Calculated properties

α-cristobalite SiO2(101) with single silanols (one OH per surface Si) at 4.9 per nm², reaction O-Fe(C5H5)* + H2O + H2O → O-Fe(OH)* + CpH + H2O (co-reactant's ligand exchange; following O-H* + FeCp2 → O-Fe(C5H5)* + CpH; the grafted Fe is bonded to one O and one OH of the surface), surface supercell of 1.63 nm²
functional: transition-state theory on r2SCAN+rVV10
remark: this method missed its lab check on barriers; the products lie above the transition state
log10 of the rate constant of crossing the barrier in s⁻¹ (from the adsorbed state, 100 °C): -2.0
log10 of the rate constant of crossing the barrier in s⁻¹ (from the adsorbed state, 200 °C): 1.0
log10 of the rate constant of crossing the barrier in s⁻¹ (from the adsorbed state, 300 °C): 2.9
log10 of the rate constant of crossing the barrier in s⁻¹ (from the adsorbed state, 400 °C): 4.3